[PET-MAD-S 1.6 (machine-learned potential)] Y3AgAl5 in P-62m, no. 189 (remark: without LO-TO splitting): highest zone-center phonon frequency = 290 cm-1
[GGA-PBEsol] TiAu3 in Pm-3m, no. 221 (remark: without LO-TO splitting): highest zone-center phonon frequency = 166 cm-1